First-principles data

GaSeCl (space group P3m1, trigonal)
functional: a calculation of effective masses (r2SCAN on HSE06+D3's structure, without spin-orbit coupling)
hole mass in the lightest direction: 0.95 mₑ
hole mass in the heaviest direction: 3.31 mₑ
holes' distance to the next band at their edge: 0.00 eV
electrons' least distance to the next band, among the states near their edge: 3.22 eV
holes' least distance to the next band, among the states near their edge: 0.00 eV

AgK (space group Fm-3m, cubic)
functional: a calculation of effective masses (r2SCAN on HSE06's structure, without spin-orbit coupling)
hole mass in the lightest direction: 1.31 mₑ
hole mass in the heaviest direction: 1.31 mₑ
holes' distance to the next band at their edge: 2.96 eV
electrons' least distance to the next band, among the states near their edge: 2.97 eV
holes' least distance to the next band, among the states near their edge: 2.86 eV
mean mass of the heavier carrier in r2SCAN: 1.31 mₑ

Ga3CuAs2Se2 (space group P-4m2, tetragonal)
functional: a calculation of effective masses (r2SCAN on HSE06's structure, without spin-orbit coupling)
hole mass in the lightest direction: 0.54 mₑ
hole mass in the heaviest direction: 0.95 mₑ
holes' distance to the next band at their edge: 0.00 eV
electrons' least distance to the next band, among the states near their edge: 1.06 eV
holes' least distance to the next band, among the states near their edge: 0.00 eV
mean mass of the heavier carrier in r2SCAN: 0.63 mₑ

WCdRa2O6 (space group Fm-3m, cubic)
functional: a calculation of effective masses (r2SCAN on HSE06's structure, without spin-orbit coupling)
hole mass in the lightest direction: 1.00 mₑ
hole mass in the heaviest direction: 1.00 mₑ
holes' distance to the next band at their edge: 0.32 eV
electrons' least distance to the next band, among the states near their edge: 0.58 eV
holes' least distance to the next band, among the states near their edge: 0.00 eV

ordered Sn0.5Si0.5O2 (space group I4_1/amd, tetragonal)
functional: a calculation of effective masses (r2SCAN on HSE06's structure, without spin-orbit coupling)
hole mass in the lightest direction: 1.87 mₑ
hole mass in the heaviest direction: 5.92 mₑ
holes' distance to the next band at their edge: 0.34 eV
electrons' least distance to the next band, among the states near their edge: 1.94 eV
holes' least distance to the next band, among the states near their edge: 0.26 eV

CaGa2O4 (space group Fd-3m)
functional: a calculation of effective masses (r2SCAN on HSE06's structure, without spin-orbit coupling)
hole mass in the lightest direction: 5.26 mₑ
hole mass in the heaviest direction: 5.26 mₑ
holes' distance to the next band at their edge: 0.00 eV
electrons' least distance to the next band, among the states near their edge: 2.85 eV
holes' least distance to the next band, among the states near their edge: 0.00 eV

gallium antimonate (GaSbO4) (space group I4_1md, tetragonal)
functional: a calculation of effective masses (r2SCAN on HSE06's structure, without spin-orbit coupling)
hole mass in the lightest direction: 1.39 mₑ
hole mass in the heaviest direction: 2.08 mₑ
holes' distance to the next band at their edge: 0.63 eV
electrons' least distance to the next band, among the states near their edge: 3.26 eV
holes' least distance to the next band, among the states near their edge: 0.53 eV

Pb2ScSbO6 (space group P312)
functional: a calculation of effective masses (r2SCAN on HSE06's structure, without spin-orbit coupling)
hole mass in the lightest direction: 0.93 mₑ
hole mass in the heaviest direction: 1.48 mₑ
holes' distance to the next band at their edge: 0.73 eV
electrons' least distance to the next band, among the states near their edge: 1.31 eV
holes' least distance to the next band, among the states near their edge: 0.63 eV

ZnHfSe3 (space group Cmc21)
functional: a calculation of effective masses (r2SCAN on HSE06+D3's structure, without spin-orbit coupling)
hole mass in the lightest direction: 0.60 mₑ
hole mass in the heaviest direction: 1.38 mₑ
holes' distance to the next band at their edge: 0.01 eV
electrons' least distance to the next band, among the states near their edge: 0.19 eV
holes' least distance to the next band, among the states near their edge: 0.00 eV
distance from the electrons' edge to the other spin's: 0.00 eV

Zn3Se2Br2 (space group Pmc2_1, orthorhombic)
functional: a calculation of effective masses (r2SCAN on HSE06+D3's structure, without spin-orbit coupling)
hole mass in the lightest direction: 0.28 mₑ
holes' distance to the next band at their edge: 0.21 eV
electrons' least distance to the next band, among the states near their edge: 0.82 eV
holes' least distance to the next band, among the states near their edge: 0.13 eV

Sn6SiO8 (space group F-43m, cubic)
functional: a calculation of effective masses (r2SCAN on HSE06's structure, without spin-orbit coupling)
hole mass in the lightest direction: 1.48 mₑ
hole mass in the heaviest direction: 1.48 mₑ
holes' distance to the next band at their edge: 1.22 eV
electrons' least distance to the next band, among the states near their edge: 1.18 eV
holes' least distance to the next band, among the states near their edge: 0.00 eV

BiMnNa (space group P4/nmm, tetragonal)
functional: r2SCAN
hole mass in the lightest direction: 0.34 mₑ
hole mass in the heaviest direction: 3.59 mₑ
density-of-states mass of the holes: 2.23 mₑ
holes' distance to the next band at their edge: 0.00 eV
holes' least distance to the next band, among the states near their edge: 0.00 eV
distance from the holes' edge to the other spin's: 0.00 eV

SD-Li2PO2N
functional: a calculation of effective masses (r2SCAN on HSE06's structure, without spin-orbit coupling)
hole mass in the lightest direction: 7.54 mₑ
hole mass in the heaviest direction: 16.32 mₑ
holes' distance to the next band at their edge: 0.39 eV
electrons' least distance to the next band, among the states near their edge: 1.01 eV
holes' least distance to the next band, among the states near their edge: 0.00 eV

CaLiSb (space group Pnma, orthorhombic)
functional: a calculation of effective masses (r2SCAN on HSE06+D3's structure, without spin-orbit coupling)
hole mass in the lightest direction: 0.14 mₑ
hole mass in the heaviest direction: 0.61 mₑ
holes' distance to the next band at their edge: 0.24 eV
electrons' least distance to the next band, among the states near their edge: 0.00 eV
holes' least distance to the next band, among the states near their edge: 0.17 eV
mean mass of the heavier carrier in r2SCAN: 0.47 mₑ

lithium indate (LiInO2) (space group R-3m, rhombohedral)
functional: a calculation of effective masses (r2SCAN on HSE06's structure, without spin-orbit coupling)
hole mass in the lightest direction: 1.13 mₑ
hole mass in the heaviest direction: 2.14 mₑ
holes' distance to the next band at their edge: 0.07 eV
electrons' least distance to the next band, among the states near their edge: 3.27 eV
holes' least distance to the next band, among the states near their edge: 0.00 eV

normal spinel magnesium aluminum oxide
functional: a calculation of effective masses (r2SCAN on HSE06's structure, without spin-orbit coupling)
hole mass in the lightest direction: 3.81 mₑ
hole mass in the heaviest direction: 3.81 mₑ
holes' distance to the next band at their edge: 0.07 eV
electrons' least distance to the next band, among the states near their edge: 2.79 eV
holes' least distance to the next band, among the states near their edge: 0.00 eV

Mg2In3Sb4Cl (space group I-4m2)
functional: a calculation of effective masses (r2SCAN on HSE06's structure, without spin-orbit coupling)
hole mass in the lightest direction: 0.77 mₑ
hole mass in the heaviest direction: 2.87 mₑ
holes' distance to the next band at their edge: 0.00 eV
electrons' least distance to the next band, among the states near their edge: 1.25 eV
holes' least distance to the next band, among the states near their edge: 0.00 eV
distance from the electrons' edge to the other spin's: 0.00 eV

CdSb2O6 (space group P-31m)
functional: a calculation of effective masses (r2SCAN on HSE06's structure, without spin-orbit coupling)
hole mass in the lightest direction: 2.01 mₑ
hole mass in the heaviest direction: 13.94 mₑ
holes' distance to the next band at their edge: 0.32 eV
least vertical distance from the electrons' band to the next, near its edge, in r2SCAN: 4.17 eV
holes' least distance to the next band, among the states near their edge: 0.03 eV

InScRb2O4 (space group P2/m, monoclinic)
functional: a calculation of effective masses (r2SCAN on HSE06's structure, without spin-orbit coupling)
hole mass in the lightest direction: 1.96 mₑ
hole mass in the heaviest direction: 3.75 mₑ
holes' distance to the next band at their edge: 0.32 eV
electrons' least distance to the next band, among the states near their edge: 0.74 eV
holes' least distance to the next band, among the states near their edge: 0.00 eV

Sr2ZnTeO6 (space group I4/m)
functional: a calculation of effective masses (r2SCAN on HSE06's structure, without spin-orbit coupling)
hole mass in the lightest direction: 1.61 mₑ
hole mass in the heaviest direction: 2.77 mₑ
holes' distance to the next band at their edge: 0.36 eV
electrons' least distance to the next band, among the states near their edge: 3.62 eV
holes' least distance to the next band, among the states near their edge: 0.00 eV

GaMg3N3 (space group R3m, rhombohedral)
functional: a calculation of effective masses (r2SCAN on HSE06's structure, without spin-orbit coupling)
hole mass in the lightest direction: 2.82 mₑ
hole mass in the heaviest direction: 41.8 mₑ
holes' distance to the next band at their edge: 0.00 eV
electrons' least distance to the next band, among the states near their edge: 2.67 eV
holes' least distance to the next band, among the states near their edge: 0.00 eV

phosphoryl nitride (PON) (space group I2_12_12_1, orthorhombic)
functional: a calculation of effective masses (r2SCAN on HSE06's structure, without spin-orbit coupling)
hole mass in the lightest direction: 1.58 mₑ
hole mass in the heaviest direction: 3.34 mₑ
holes' distance to the next band at their edge: 1.95 eV
electrons' least distance to the next band, among the states near their edge: 0.15 eV
holes' least distance to the next band, among the states near their edge: 1.72 eV

MoTeS (space group P6_3mc, hexagonal)
functional: a calculation of effective masses (r2SCAN on HSE06+D3's structure, without spin-orbit coupling)
hole mass in the lightest direction: 0.65 mₑ
hole mass in the heaviest direction: 2.24 mₑ
holes' distance to the next band at their edge: 0.34 eV
electrons' least distance to the next band, among the states near their edge: 0.58 eV
holes' least distance to the next band, among the states near their edge: 0.06 eV

PdIBr (space group Pmn2_1, orthorhombic)
functional: a calculation of effective masses (r2SCAN on HSE06+D3's structure, without spin-orbit coupling)
hole mass in the lightest direction: 0.82 mₑ
hole mass in the heaviest direction: 3.21 mₑ
holes' distance to the next band at their edge: 0.75 eV
electrons' least distance to the next band, among the states near their edge: 0.00 eV
holes' least distance to the next band, among the states near their edge: 0.00 eV
greatest mass of either carrier in any direction in r2SCAN: 6.58 mₑ